H-covered diamond(100) at 7.9 H atoms/nm², starting from the clean (2×1) symmetric-dimer surface, surface area of 1.01 nm² per cell by r2SCAN+rVV10 (remark: r2SCAN+rVV10's magnetism here may be an artefact) → number of broken back bonds per cell 0.0
O vacancy near the interface in HfO2/SiO2/Si(110), 1.2 Å into the amorphous SiO2 from interface 1, the upper (110) face of Si against SiO2, total charge 0, reaction: Si-Si + H2 → Si-H + H-Si by RPBE (remark: one path at one site in one model; not checked against measurements) → EIS relative to neutral site + H2(g) 0.78 eV, ΔETS vs. neutral site + H2(g) 2.10 eV, final-state energy on the reaction path, measured from the unreacted neutral site and isolated H2 -0.15 eV
a-SiO2 surface at a coverage of 4.1 OH/nm², band of the antisymmetric deformation of CH3 bonded to N (mixed with the umbrella of CH3 bonded to N; 8 modes per cell) at the reacting site before the step O-H* + O-Hf(C5H5)(NMe2)2* → (O)2Hf(C5H5)(NMe2)* + HNMe2 (earlier: HfCp(NMe2)3 binds at O-H and loses NMe2 as HNMe2), in-plane cell area of 1.5 nm² by r2SCAN+rVV10 (remark: such values missed their lab check in r2SCAN+rVV10; one small patch, and a learned potential made the glass) → lowest harmonic frequency in the band 1442 1/cm, maximum harmonic wavenumber among the band's modes 1504 1/cm
ferroelectric orthorhombic HfO2, O vacancy, charge -1, spin 1/2, on the O site with 4 Hf at a mean 2.18 Å, about C1 symmetry, nucleus: Hf with 7 O at 2.03 to 2.26 Å, 5.86 Å from the atom with the most spin by r2SCAN on HSE06 geometries (remark: the electron may be partly the host's own) → atomic spin population (Voronoi partitioning) 0.004 electrons
amorphous In-Ga oxide (In:Ga = 3:1), O atom (bonded to 2 In and 1 Ga; 2.34 Å from the defect) at interstitial H (charge -1; as H on metal; nearest metals In at 1.8 Å, In at 2.0 Å, Ga at 2.8 Å, In at 3.0 Å and Ga at 3.7 Å) by r²SCAN (remark: not checked against measurements; a learned potential made the glass; usually not the lowest form at this charge; without the cell's charged background, about 0.2 eV higher per unit of positive charge; with the core hole its sign may differ) → initial-state ΔBE(O 1s) vs. the O mean in the defect-free film 0.08 eV, O 1s BE shift (initial state only, same atom, defective minus pristine) -0.41 eV
gas-phase reaction Al(CH3)3 + Si(NH2)(OSiH3)3 → Al(NHSi(OSiH3)3)(CH3)2 + CH4, second reactant: a molecular model of an amino group on oxide; surface modeled: silicon oxynitride by ωB97M-V//ωB97X-D3(BJ) (remark: not checked against measurements) → activation enthalpy at 298 K relative to the separated reactants on the singlet surface 5.6 kJ/mol
a 6-atom Co cluster on bare β-Mo2N(001), lowest form found, unreacted with the surface by r2SCAN+rVV10 (remark: this method missed its lab check; the slab's magnetism may be an artefact; a cluster changed between flat and heaped in this method; the flat form isn't level; the reference is hcp Co, though this method puts fcc lower) → energy per atom above the bulk-metal reference 0.84 eV
a-InGaZnO4 model prepared by cooling at 270 K/ps, Zn atom (neighbours O at 1.97, 2.01 and 2.01 Å; H at 1.80 Å; nearest metal Ga at 2.78 Å; 1.8 Å from the defect) at an O vacancy holding one H (charge +1; as H on metal; the missing O was bonded to 1 In, 1 Ga and 1 Zn; nearest metals Ga at 1.8 Å, Zn at 1.9 Å, In at 2.2 Å, Zn at 3.2 Å and Ga at 3.2 Å) by r²SCAN (remark: such values missed their lab check; a learned potential made the glass) → ⁶⁷Zn C_Q -20.0 MHz, quadrupole asymmetry parameter η 0.76
fluorine-on-oxygen substitutional defect in Ga2O3 (amorphous), in place of an O atom that had three Ga nearest neighbors at 1.83, 1.91 and 1.92 Å by HSE (remark: a learned potential made the glass; not checked against measurements; one site in one model; the ion has left its site, so it's more like an interstitial near a neutral vacancy) → (+/-) defect level below the bottom of the conduction band 0.10 eV
non-crystalline SiC hydrogenated to 42 at.% H (cell formula Si40C44H60), one HF molecule by transition-state theory on PBE0-D3(BJ) on r2SCAN+rVV10 geometries (remark: not checked against measurements; the glass is a bond-switching model; may hold only below about 10^4 Pa; uncertain by an order of magnitude or more; a real film may be far more permeable) → decadic logarithm of the gas permeability coefficient in mol/(m s Pa), low-concentration limit, 25 °C, median of 5 model cells -28.2
unimolecular decomposition of SiH2I(g) to SiH2(g) and I(g) by CCSD(T)//ωB97X-D3(BJ) (remark: not checked against measurements) → bond strength (BDE, 0 K) 2.19 eV
Mg-doped wurtzite ZnO with Mg on 33.3% of cation sites, (0001) film, equibiaxial strain -1%, one SQS realization, cell contents Zn32Mg16O48 by GGA-PBEsol (remark: the same calculation in r2SCAN+rVV10 missed its lab check) → basal-plane high-frequency permittivity ε∞,11, 3 ∥ c 4.08, ε∞ (E ∥ c) 4.19
oxygen vacancy in a TiN(001)/m-ZrO2(010)/TiN(001) electrode stack, 2.0 angstrom from the electrode's outer atomic plane at interface no. 1, bonding partners 1 Ti and 2 Zr, 9.2×10¹³ per square centimetre by LAK (remark: one site in one model; only its sign was checked against measurements) → shift in electron barrier height (positive if the EWF increases) -0.05 eV
clean Mo(110), reaction HfCp(NMe2)3 → C11H22HfN3* + H* (by C-H scission; HfCp(NMe2)3 = (cyclopentadienyl)tris(dimethylamido)hafnium), A = 1.12 nm² per cell by r2SCAN+rVV10 (remark: crowded by its periodic images) → Bader charge of the reacting Mo atom at the transition state 0.17 e, Bader charge of the reacting C atom at the transition state 0.15 e, Bader charge of the reacting H atom at the transition state -0.17 e
polar orthorhombic (Pca21) HfO2 with Ce on 12.5% of the cation sites, with the dopants filling adjacent cation planes in turn, normal to the polar phase's c axis, stress-free, Hf28Ce4O64 cell, uniform polarization reversal with the polar and spacer layers swapping roles by r2SCAN+rVV10 (remark: not checked against measurements) → energy difference between the reversed and initial states at fixed dopant positions 0.0 meV per formula unit, Ps along c (ΔP/2) 48.6 μC cm⁻²
hydroxylated α-Al2O3(0001) slab carrying 15.3 bridging OH groups per square nanometer of surface, F atom (bonded to W; accepting an H bond from O; one of 5 alike) of intact adsorbed WF6, adsorption density 0.73 nm⁻² by r2SCAN on r2SCAN+rVV10 geometries (remark: a bond of the surface opens) → ground-state q_Bader(F) -0.64 e, initial-state ΔBE(F 1s) range across like atoms (max − min) 0.26 eV